DFT results

1. GeFeH$_2$ [Cmmm, #65]: DFT (PBEsol) magnetic moment 0.00 μB/atom
2. Al$_4$PAs$_3$ [Amm2, #38]: DFT (PBEsol) (remark: doubtful) total (electronic + ionic) dielectric constant 11.3
3. CaSrSn$_2$O$_6$ [P4/mmm, #123], P = 1.5 GPa: rigid-ion Morse (force field) volume per atom 13.1 Å³ per atom
4. GaAlAsSb [R3m]: HSE06@PBE theoretical bandgap 1.02 eV
5. VHfSi$_2$ [Pmmm, #47]: DFT-LDA D$_{calc}$ 8.200 g cm⁻³, mean NN distance 2.613 Å, unit-cell parameter a 3.543 Å, length of lattice vector b 3.842 Å, c-axis length 4.249 Å, average distance from the Hf site to its 12 nearest neighbors 2.748 Å
6. Hf$_3$Ti$_3$AuAl$_2$ [Amm2, #38]: DFT (PBE) volume per atom 19.1 Å³ per atom
7. CsCl-type MnV: DFT (PBEsol) (remark: doubtful) D$_{calc}$ 7.629 g cm⁻³
8. TiMo$_3$CN$_3$ [P3m1, #156], +1.6% biaxial strain parallel to (0001): PET-OMAD-S (machine-learned potential) strain energy 8.950 meV per atom, mean in-plane normal stress in the tension-positive convention 8.897 GPa